DFT results

r2SCAN molecular dynamics run on monolayer MoS2 with 8.6 Cl per nm² added, recoil ejection of MoCl5 from the surface, individual trajectory after a 1.24 eV surface-normal kick toward the vacuum on MoCl5 as a whole, linked to the slab by 1 Mo–S bond, its Mo located 1.66 Å below the uppermost atom, 1.40 nm² cell at 0 K finished: sphere-integrated magnetic moment on the MoCl5 fragment after 810.12 fs = 0.92 μ_B, sphere-integrated magnetic moment on the MoCl5 fragment after 958.75 fs = 0.92 μ_B